Computed values

[PET-OMat-S (machine-learned potential)] Ca2KRbSb2 [P4mm]: bulk modulus B_0 = 18 GPa
[MS-PBEl] TaNiGa [F-43m] (remark: doubtful: the gap is so narrow that the bands may be inverted): electron effective mass = 0.23 m0
[HISS+SOC] NaCl-type BaO: theoretical band gap E_g = 3.85 eV; vs experiment: band gap = 4.2 eV (single crystal)
[PET-MAD-S 1.6 (machine-learned potential)] chalcopyrite BeN2Si, (110) in-plane biaxial strain of -1%: E(ε) − E(0) = 2.844 meV per atom, ⟨σ_∥⟩ (tension positive) = -5.779 GPa
[DFT-LDA] orthorhombic KNbO3, (001) in-plane biaxial strain of -1.2%: average ε_∞ = 5.348, n_∞ (orientational average) = 2.313; vs experiment: unstrained KNbO3 (Amm2): electronic permittivity = 4.69, refractive index = 2.3
[DFT (PBEsol)] HgHf2Ti [P4/mmm], on the lattice of MgHf2Ti (remark: doubtful): N(E) within ~0.2 eV of E_F = 0.812 states/eV per atom
[vdW-DF-C09] half-Heusler PdSbSc, (001) in-plane biaxial strain of +1%: E(ε) − E(0) = 1.974 meV per atom, ⟨σ_∥⟩ (tension positive) = 1.488 GPa
[hybrid DFT (HSE06)] Cs2GeP2 [Ibam], (100) in-plane biaxial strain of -2.4% (remark: without LO-TO splitting): ω_max(Γ) = 376 cm^-1